Formula, Case, Theory, Remark, Result
a free-standing (-111) film of 3 cation layers cut from monoclinic (P21/c) Hf0.5Zr0.5O2, "Hf and Zr in alternate planes, bare", one-shot HSE06 on r2SCAN+rVV10 orbitals and geometries, not checked against measurements, surface energy (mean of both faces) 1.09 J m-2; ΔE vs. bulk monoclinic (P21/c) 496.8 meV per cation
free-standing (111) slab of monoclinic (P21/c) HfO2 with 5 cation layers, with 5 H2O taken up on each face per 49 Å² cell, r2SCAN+rVV10, this method missed its lab check, "surface energy (mean of both faces, relative to the crystal and free H2O at 0 K) -0.44 J m-2; adsorption energy per H2O relative to the bare film (negative if favorable) -1.314 eV"